{"compound": "4H-SiC", "space_group": "P63mc", "system": "B on C's site next to O on C's site, 4H polytype, charge 0, spin 1/2, on the hexagonal site of C and the quasi-cubic site of C, about Cs symmetry, nucleus: C with 4 Si at 1.87 to 1.88 Å, 1.87 Å from the atom with the most spin", "method": "PBEsol on HSE06 geometries", "¹³C Fermi contact term a [MHz]": 3.79, "dipolar part of the ¹³C hyperfine interaction, (A∥ − A_iso)/2 [MHz]": 3.28, "local spin population from Voronoi analysis [electrons]": 0.041}
{"compound": "diamond (carbon)", "system": "As_C defect, charge 0, spin 1/2, about C3v symmetry, nucleus: C with 3 C at 1.52 Å and 1 As at 1.79 Å, 1.79 Å from the atom with the most spin", "method": "HSE06", "remark": "the cell is far too small for this state", "¹³C Fermi contact term a [MHz]": 88.7, "dipolar part of the ¹³C hyperfine interaction, (A∥ − A_iso)/2 [MHz]": 2.13, "local spin population from Voronoi analysis [electrons]": 0.031, "s contribution to the site's PAW-sphere spin magnetisation [electrons]": 0.011, "spin-up minus spin-down p occupation in the atom's PAW sphere [electrons]": 0.013}